## short-circuited Pt(111)/wurtzite Al0.67Sc0.33N(0001)/Pt(111) capacitor, 8 cation planes thick, ordered alloy with zigzag chains of the rarer cation, at +1% biaxial strain, fcc Pt strained to fit the film, abrupt single-domain model, at the interface that the polarization points toward
r2SCAN+rVV10 results
remark: not checked against measurements
areal density of contacts between aluminum in the film and platinum in the electrode: 14.2 per nm²
minimum d(Al–Pt) across the interface (film Al, electrode Pt): 2.52 Å
average contact length d_avg from aluminum in the film to platinum in the electrode: 2.78 Å
areal density of contacts between scandium in the film and platinum in the electrode: 14.2 per nm²
minimum d(Sc–Pt) across the interface (film Sc, electrode Pt): 2.66 Å
average contact length d_avg from scandium in the film to platinum in the electrode: 3.16 Å

## amorphous SiO2 with 4.1 OH per nm², etch step (*O)SiF3 + NH3(g) → *OH + SiF3(NH2)(g) (NH3 breaking the last Si-O back bond; once the site has reacted with 2 HF), at the Si that starts bonded to F at 1.56, F at 1.57, F at 1.57 and O at 1.60 Å, whose 1.60 Å bond breaks, 1.45 nm² cell
transition-state theory on HSE06-D3(BJ)//r2SCAN+rVV10 with a ωB97M-V cluster correction results
remark: r2SCAN+rVV10 missed its lab check on barriers; a higher saddle may lie on the way; one patch of a glass that a learned potential made; one site of one small amorphous model; the surface is metastable, as it has a lower form
log10 of the forward rate per vacant site (s⁻¹) from the gas at a reactant partial pressure of 1 Torr and 250 °C: -7.1
log10 of the forward rate per vacant site (s⁻¹) from the gas at a reactant partial pressure of 1 Torr and 600 °C: -3.5
log10 of the rate constant in s⁻¹ for passage from the adsorbed state through the TS at 25 °C: -15.6
log10 of the rate constant in s⁻¹ for passage from the adsorbed state through the TS at 250 °C: -3.3
log10 of the rate constant in s⁻¹ for passage from the adsorbed state through the TS at 600 °C: 3.3

## one Mg atom on free-standing graphene with a divacancy whose 4 rim atoms each carry one H
r2SCAN+rVV10 results
remark: not checked against measurements
penetration barrier through the sheet from the landing site: 1.44 eV

## GaN(0001), with OH on three in four of the top Ga atoms and H2O on the rest, after replacing 1.0 OH per nm² by Br, reaction OH(surface) + 1/2 Br2(g) → Br(surface) + 1/2 O2(g) + 1/2 H2(g), 1.05 nm² cell
r2SCAN+rVV10 results
remark: not checked against measurements; the polar slab has an unscreened field; the starting surface has a lower form
mean ΔE_rxn from zero up to this coverage: 1.20 eV

## hydrogenated amorphous silicon nitride (SiN:H) with 20% H (modelled as Si44N62H26), reaction Si-H + H2O → Si-OH + H2 of one molecule with one Si-H bond, at one 1.47 Å bond picked as typical, with the attacked Si bonded to 1 H and 3 N, and the leaving H to 1 Si
PBE0-D3(BJ) on r2SCAN+rVV10 geometries results
remark: barely checked against measurements; the glass is a bond-switching model; probably about 0.2 eV too low, to judge by coupled cluster on molecules
transition state energy ETS (referenced to the free gas and pristine glass): 1.54 eV
E_act with respect to the molecule's most favorable state next to the bond: 2.31 eV

## Al (Fm-3m), interstitial N paired with Mo substituting for Al, 108-site supercell, 4.29 Å apart, sharing 1 host neighbour, N beside 4 Al
r²SCAN results
closest N-Al contact: 1.85 Å

## reaction Mo(CH2CHCH2)Cp(CO)2* + O* → Mo(CH2CHCH2)Cp(CO)* + CO2* on Mo(110)
harmonic transition-state theory on optB88-vdW//rev-vdW-DF2 results
remark: the same calculation in rev-vdW-DF2 missed its lab check on barriers
log10 of the forward rate constant in s⁻¹ at 200 °C, per site at unit coverages: -6.5
log10 of the forward rate constant in s⁻¹ at 300 °C, per site at unit coverages: -3.0
log10 of the forward rate constant in s⁻¹ at 400 °C, per site at unit coverages: -0.6
log10 of the reverse reaction rate per site in s⁻¹ at unit coverages and 300 °C: 9.3

## Si–O bond cleavage in Si(OH)2F-OSi(OH)3 (a cluster model of SiO2) by OH⁻ in aqueous solution, 2 further explicit waters, etchant at 1 mol/L, associative path
PBE0-D3(BJ)/SMD//B3LYP-D4 results
remark: this method missed its lab check
largest free energy barrier at 25 °C measured from the reactants or any preceding minimum: 40.9 kJ mol⁻¹
log10(k_Eyring/s⁻¹) per bond at 25 °C with 1 mol/L etchant: 5.6

## Rh_4/CH3–Si(111) (one CH3 on each top-layer Si atom), lowest form found, unreacted with the surface
rev-vdW-DF2 results
remark: the same calculation in r2SCAN+rVV10 missed its lab check; may include a change of the surface itself; an atom lies within the surface; includes the cost of raising sunken adatoms to the surface; rests on an intact structure that is metastable against reacting with the surface
average adatom–adatom binding energy per atom of the cluster, isolated-adatom reference (positive = attractive): -1.85 eV
detachment energy of one atom to an isolated adatom: -1.15 eV

## cyclo[CH(O)CHCHCHCHCH](ads) + O(ads) → cyclo[CCHCH(O)CHCHCH](ads) + OH(ads) on Rh(211)
harmonic transition-state theory on rev-vdW-DF2 results
remark: this method missed its lab check on barriers
log10 of the reverse reaction rate per site in s⁻¹ at unit coverages and 300 °C: 6.2

## third intermediate in the aqueous cleavage of the Ge-O bond of Ge(OH)2F-OGe(OH)3 (a cluster model of GeO2) by water, 3 further explicit waters, in pure water, associative path; at this point: adduct
B3LYP-D4/C-PCM results
length of the Ge–O bond to the leaving group: 2.032 Å

## Al2O3/Al0.25Ga0.75N(0001) interface, O vacancy (charge +2; 4.8 Å into the amorphous Al2O3 from the interface at the Ga face (0001) of Al0.25Ga0.75N; nearest its centre are Al at 2.1 Å, O at 2.5 Å and O at 2.7 Å) in a stack
PBEsol on HSE06 geometries results
remark: atoms' shifts narrowly missed their lab check; one small model of the interface; the glass has partly ordered; includes a wider rearrangement of the stack
defect-induced Al 2p XPS binding energy shift in the initial-state approximation for the one atom of the higher-valued of 2 types located 2.9 Å from the center of the defect: 0.44 eV
initial-state O 1s binding energy shift due to the defect, for a single atom 2.9 Å from the defect centre: 1.15 eV
defect-induced O 1s XPS binding energy shift in the initial-state approximation for the one atom of the lower-valued of 2 types located 3.0 Å from the center of the defect: 0.74 eV
defect-induced O 1s XPS binding energy shift in the initial-state approximation for the one atom of the higher-valued of 2 types located 3.0 Å from the center of the defect: 1.17 eV
defect-induced O 1s XPS binding energy shift in the initial-state approximation for the one atom of the lower-valued of 2 types located 3.1 Å from the center of the defect: 0.35 eV
defect-induced O 1s XPS binding energy shift in the initial-state approximation for the one atom of the higher-valued of 2 types located 3.1 Å from the center of the defect: 0.48 eV

## reaction CH2CHCHCH2* + O* → CH2CHCCH2* + OH* on the Ru(10-15) surface
optB88-vdW//rev-vdW-DF2 results
remark: not checked against measurements
reaction energy for separately adsorbed reactants and products: 0.80 eV

## reaction CH3CF3(g) + e⁻ → CF3⁻(g) + CH3(g), parent molecule: 1,1,1-trifluoroethane
CCSD(T)//ωB97X-D3(BJ) results
remark: not checked against measurements
0 K thermochemical threshold energy: 2.61 eV

## C on Si's site near the interface of nitrided SiO2 on 4H-SiC(11-20), 0.9 Å into the 4H-SiC from interface 2, at a site bonded to 1 C + 2 N + 1 O
TASK results
remark: one site in one model; the same calculation in HSE06 missed its lab check
defect effective U parameter centered on charge state 0: 3.28 eV
defect effective U parameter centered on charge state -1: 0.48 eV

## monoclinic P21/c HfO2 with 6.25% cation-site Y doping and 1.56% of O sites vacant for charge compensation, clamped to the polar phase's (001) plane at -1% biaxial strain, in its own lowest orientation, one quasi-random Hf30Y2O63 cell
r2SCAN+rVV10 results
average Born effective charge of Y: 3.93 e
average Born effective charge of Hf: 5.11 e
average Born effective charge of O: -2.56 e